Calculated properties

Within rVV10, SnWMoS6 (Cm) is found to have a formation energy of -0.59 eV/atom.
Au4Nb (I4/m, no. 87) (-1.6% uniaxial strain along [001]) was studied in TM, where its density of states within about 0.2 eV of the Fermi level equals 0.987 states/eV per atom, its energy relative to the unstrained cell equals 1.011 meV/atom and its uniaxial stress, positive in tension equals -0.923 GPa.
AgHTe (P21/m, no. 11) was studied in vdW-DF3-opt2 (remark: without LO-TO splitting), where its highest zone-center phonon equals 1572 cm-1.
In experiments on GeBi2Te4 (R-3m), the band gap is 0.23 eV. Within LDA, GeBi2Te4 (R-3m) is found to have a calculated smallest direct gap of 0.596 eV.
Within HSE06, BaGaSiSrZn2 (P3m1, no. 156) (remark: doubtful: the average over energy may be far from the value at the Fermi level itself, and can even change the other way) is found to have a density of states within about 0.2 eV of the Fermi level of 0.472 states/eV per atom.
Within HSE12, NbSb2Sn2Zr (P4mm, no. 99) is found to have a bulk modulus of 111 GPa.
Within PBEsol, Br4HfI2Rb2 (C2/m, no. 12) is found to have a volume of 36.4 Å³/atom.
Hf2RuZr (P4mm, no. 99) (on the lattice of ZrTa2Ru) was studied in rev-vdW-DF2, where its calculated band gap equals 0.00 eV.
Within PBEsol, Ba2InOSr (P4/mmm, no. 123) is found to have a bulk modulus of 38 GPa.
BeSe3TeZn3 (Pmm2, no. 25) was studied in r²SCAN, where its formation energy equals -0.75 eV/atom.
Au2In5Sr (C2/m, no. 12) was studied in HSE06, where its calculated band gap equals 0.00 eV.
Pd3Se5Te (P3m1, no. 156) was studied in r2SCAN+D3(BJ), where its volume equals 20.4 Å³/atom.